Computed values

transition-state theory on r2SCAN-D4//PBE0-D3(BJ) gives the gas-phase reaction Zn(OEt)2 → ZnH(OEt) + MeCHO (remark: not checked against measurements) a log10 of the high-pressure rate constant in s⁻¹ (200 °C) of -1.8, a log10 of the high-pressure rate constant in s⁻¹ (300 °C) of 0.8 and a log10 of the high-pressure rate constant in s⁻¹ (400 °C) of 2.7.
transition-state theory on CCSD(T)//PBE0-D3(BJ) gives the gas-phase reaction LaEt3 → LaHEt2 + C2H4 (remark: not checked against measurements; the saddle lies below the separated products) a log10 of the high-pressure rate constant in s⁻¹ (200 °C) of 4.3, a log10 of the high-pressure rate constant in s⁻¹ (300 °C) of 5.9 and a log10 of the high-pressure rate constant in s⁻¹ (400 °C) of 7.1.
transition-state theory on ωB97M-V//PBE0-D3(BJ) predicts that the gas-phase reaction Hf(NHEt)(NMe2)3 → HfH(NMe2)3 + HN=CHMe (remark: not checked against measurements; the saddle lies below the separated products) has a log10 of the high-pressure rate constant in s⁻¹ (200 °C) of -5.1, a log10 of the high-pressure rate constant in s⁻¹ (300 °C) of -1.9 and a log10 of the high-pressure rate constant in s⁻¹ (400 °C) of 0.3.
transition-state theory on r2SCAN-D4//PBE0-D3(BJ) gives the gas-phase reaction SiH3(OSiH3) → SiH2 + SiH3(OH) (remark: not checked against measurements; the saddle lies below the separated products) a log10 of the high-pressure rate constant in s⁻¹ (200 °C) of -22.2, a log10 of the high-pressure rate constant in s⁻¹ (300 °C) of -15.9 and a log10 of the high-pressure rate constant in s⁻¹ (400 °C) of -11.4.
transition-state theory on r2SCAN-D4//PBE0-D3(BJ) gives the gas-phase reaction Mg(OtBu)2 → Mg(OH)(OtBu) + Me2C=CH2 (remark: not checked against measurements) a log10 of the high-pressure rate constant in s⁻¹ (200 °C) of -13.1, a log10 of the high-pressure rate constant in s⁻¹ (300 °C) of -8.2 and a log10 of the high-pressure rate constant in s⁻¹ (400 °C) of -4.8.
transition-state theory on CCSD(T)//PBE0-D3(BJ) predicts that the gas-phase reaction BH2(vinyl) → BH + C2H4 (remark: not checked against measurements; the saddle lies below the separated products) has a log10 of the high-pressure rate constant in s⁻¹ (200 °C) of -22.6, a log10 of the high-pressure rate constant in s⁻¹ (300 °C) of -15.8 and a log10 of the high-pressure rate constant in s⁻¹ (400 °C) of -11.0.
transition-state theory on PBE0-D3(BJ) gives the gas-phase reaction Ti(MeCp)(OiPr)3 → Ti(MeCp)(OH)(OiPr)2 + propene (remark: not checked against measurements) a log10 of the high-pressure rate constant in s⁻¹ (200 °C) of -14.1, a log10 of the high-pressure rate constant in s⁻¹ (300 °C) of -9.3 and a log10 of the high-pressure rate constant in s⁻¹ (400 °C) of -5.9.
transition-state theory on ωB97M(2)//PBE0-D3(BJ) gives the gas-phase reaction Sb(NHMe)3 → SbH(NHMe)2 + HN=CH2 (remark: not checked against measurements) a log10 of the high-pressure rate constant in s⁻¹ (200 °C) of -10.2, a log10 of the high-pressure rate constant in s⁻¹ (300 °C) of -6.1 and a log10 of the high-pressure rate constant in s⁻¹ (400 °C) of -3.2.
transition-state theory on ωB97M(2)//PBE0-D3(BJ) gives the gas-phase reaction SnH3(tBu) → SnH4 + Me2C=CH2 (remark: not checked against measurements) a log10 of the high-pressure rate constant in s⁻¹ (200 °C) of -25.3, a log10 of the high-pressure rate constant in s⁻¹ (300 °C) of -18.5 and a log10 of the high-pressure rate constant in s⁻¹ (400 °C) of -13.7.
transition-state theory on ωB97M(2)//PBE0-D3(BJ) gives the gas-phase reaction Zr(vinyl)(NMe2)3 → ZrH(NMe2)3 + C2H2 (remark: not checked against measurements) a log10 of the high-pressure rate constant in s⁻¹ (200 °C) of -7.8, a log10 of the high-pressure rate constant in s⁻¹ (300 °C) of -4.1 and a log10 of the high-pressure rate constant in s⁻¹ (400 °C) of -1.4.
transition-state theory on CCSD(T)//PBE0-D3(BJ) gives the gas-phase reaction SnMe3(NEtMe) → SnHMe3 + MeN=CHMe (remark: not checked against measurements) a log10 of the high-pressure rate constant in s⁻¹ (200 °C) of -14.4, a log10 of the high-pressure rate constant in s⁻¹ (300 °C) of -9.5 and a log10 of the high-pressure rate constant in s⁻¹ (400 °C) of -6.1.
transition-state theory on PBE0-D3(BJ) predicts that the gas-phase reaction SbH2Ph → SbH + C6H6 (remark: not checked against measurements; the products need a change of spin) has a log10 of the high-pressure rate constant in s⁻¹ (200 °C) of -2.8, a log10 of the high-pressure rate constant in s⁻¹ (300 °C) of 0.0 and a log10 of the high-pressure rate constant in s⁻¹ (400 °C) of 1.9.
transition-state theory on PBE0-D3(BJ) gives the gas-phase reaction PH2(NEt2) → PH + HNEt2 (remark: not checked against measurements; the products need a change of spin) a log10 of the high-pressure rate constant in s⁻¹ (200 °C) of -9.6, a log10 of the high-pressure rate constant in s⁻¹ (300 °C) of -5.6 and a log10 of the high-pressure rate constant in s⁻¹ (400 °C) of -2.7.
transition-state theory on ωB97M(2)//PBE0-D3(BJ) predicts that the gas-phase reaction Te(OEt)2 → TeH(OEt) + MeCHO (remark: not checked against measurements) has a log10 of the high-pressure rate constant in s⁻¹ (200 °C) of -7.7, a log10 of the high-pressure rate constant in s⁻¹ (300 °C) of -4.0 and a log10 of the high-pressure rate constant in s⁻¹ (400 °C) of -1.3.
transition-state theory on CCSD(T)//PBE0-D3(BJ) predicts that the gas-phase reaction SbH2(NiPr2) → SbH2(NHiPr) + propene (remark: not checked against measurements) has a log10 of the high-pressure rate constant in s⁻¹ (200 °C) of -15.8, a log10 of the high-pressure rate constant in s⁻¹ (300 °C) of -10.7 and a log10 of the high-pressure rate constant in s⁻¹ (400 °C) of -7.2.
transition-state theory on r2SCAN-D4//PBE0-D3(BJ) predicts that the gas-phase reaction PH2(NMe2) → PH + HNMe2 (remark: not checked against measurements; the saddle lies below the separated products; the products need a change of spin) has a log10 of the high-pressure rate constant in s⁻¹ (200 °C) of -9.3, a log10 of the high-pressure rate constant in s⁻¹ (300 °C) of -5.3 and a log10 of the high-pressure rate constant in s⁻¹ (400 °C) of -2.6.
transition-state theory on ωB97M-V//PBE0-D3(BJ) predicts that the gas-phase reaction GaH2(NEtMe) → GaH3 + MeN=CHMe (remark: not checked against measurements) has a log10 of the high-pressure rate constant in s⁻¹ (200 °C) of -3.4, a log10 of the high-pressure rate constant in s⁻¹ (300 °C) of -0.5 and a log10 of the high-pressure rate constant in s⁻¹ (400 °C) of 1.5.
transition-state theory on ωB97M(2)//PBE0-D3(BJ) predicts that the gas-phase reaction Y(OMe)3 → YH(OMe)2 + HCHO (remark: not checked against measurements; the saddle lies below the separated products) has a log10 of the high-pressure rate constant in s⁻¹ (200 °C) of -11.2, a log10 of the high-pressure rate constant in s⁻¹ (300 °C) of -6.1 and a log10 of the high-pressure rate constant in s⁻¹ (400 °C) of -2.5.
transition-state theory on r2SCAN-D4//PBE0-D3(BJ) predicts that the gas-phase reaction P(tBu)3 → PH(tBu)2 + Me2C=CH2 (remark: not checked against measurements) has a log10 of the high-pressure rate constant in s⁻¹ (200 °C) of -13.7, a log10 of the high-pressure rate constant in s⁻¹ (300 °C) of -8.8 and a log10 of the high-pressure rate constant in s⁻¹ (400 °C) of -5.4.
transition-state theory on r2SCAN-D4//PBE0-D3(BJ) gives the gas-phase reaction BiH2(OiPr) → BiH3 + Me2CO (remark: not checked against measurements) a log10 of the high-pressure rate constant in s⁻¹ (200 °C) of -7.1, a log10 of the high-pressure rate constant in s⁻¹ (300 °C) of -3.5 and a log10 of the high-pressure rate constant in s⁻¹ (400 °C) of -1.0.
transition-state theory on ωB97M-V//PBE0-D3(BJ) predicts that the gas-phase reaction SiF3(NiPr2) → SiF3(NHiPr) + propene (remark: not checked against measurements) has a log10 of the high-pressure rate constant in s⁻¹ (200 °C) of -18.9, a log10 of the high-pressure rate constant in s⁻¹ (300 °C) of -13.2 and a log10 of the high-pressure rate constant in s⁻¹ (400 °C) of -9.2.
transition-state theory on ωB97M(2)//PBE0-D3(BJ) gives the gas-phase reaction SeHPh → Se + C6H6 (remark: not checked against measurements; the program warned about an electronic state; the products need a change of spin) a log10 of the high-pressure rate constant in s⁻¹ (200 °C) of -8.9, a log10 of the high-pressure rate constant in s⁻¹ (300 °C) of -5.1 and a log10 of the high-pressure rate constant in s⁻¹ (400 °C) of -2.5.
transition-state theory on PBE0-D3(BJ) predicts that the gas-phase reaction Ti(MeCp)Et3 → Ti(MeCp)HEt2 + C2H4 (remark: not checked against measurements) has a log10 of the high-pressure rate constant in s⁻¹ (200 °C) of -3.4, a log10 of the high-pressure rate constant in s⁻¹ (300 °C) of -0.5 and a log10 of the high-pressure rate constant in s⁻¹ (400 °C) of 1.5.
transition-state theory on ωB97M(2)//PBE0-D3(BJ) gives the gas-phase reaction ZnMe(NHiPr) → ZnMe(NH2) + propene (remark: not checked against measurements) a log10 of the high-pressure rate constant in s⁻¹ (200 °C) of -17.3, a log10 of the high-pressure rate constant in s⁻¹ (300 °C) of -12.0 and a log10 of the high-pressure rate constant in s⁻¹ (400 °C) of -8.3.